DFT results

## YNiSiN, (100) film, about 7 Å thick (on the ordered crystal's own axes)
DFT-LDA results
work function Φ: 3.5 eV

## Mg₃IrO₆ (No. 148), Pt_{Ir} (site 2 of 2), site fraction 1/4
vdW-DF-C09 results
remark: not the ground state; doubtful: it includes the strain energy of another functional's geometry
ΔE_sub: 1.2 eV

## (001)-oriented CoCu₈ surface (No. 139), 5.3 Å slab
HSE12s results
work function Φ: 4.4 eV

## NaYPO₄F (No. 12), Hf_{Y}, site fraction 1/4
DFT (PBEsol) results
net spin magnetisation per cell: 0.926 Bohr magnetons